Computed values

DFT (r2SCAN) predicts that the W-O pair (W on Mo's site and interstitial O) in Mo (Im-3m) (108-site supercell, 3.79 Å apart, sharing 1 host neighbour, O beside 4 Mo) has a minimum O-Mo distance of 1.94 angstrom.